crystal, space group, theory, remark, magnetic moment per atom [Bohr magnetons per atom], experimental value
RbCoS2, I-4m2, r2SCAN, -, 0.0, -
BePO2F3, #24, r2SCAN, -, 0.0, -
CrTlS2, #166, r²SCAN+rVV10, the magnetic order is undecided, 0.8, "CrTlS2 (phase not stated): saturation moment per atom 0.497 μB (powder, 3 K)"
CuNa2BP2, #72, r²SCAN+rVV10, -, 0.0, -
Mg3SeO6, #146, r2SCAN, -, 0.0, -
LaCsS2, #166, HSE06, -, 0.0, -
NaLiGa2Te4, I-4, r2SCAN, -, 0.0, -
sodium hexafluorotitanate, #164, r2SCAN, -, 0.0, -
TlFeCl4, Ama2, PBE, -, 0.0, -
orthorhombic NiEuO3 perovskite, -, r2SCAN, -, 1.4, -
Co9O10, #5, r²SCAN+U, -, 0.1, -
CuFrF3, #20, r2SCAN, -, 0.0, -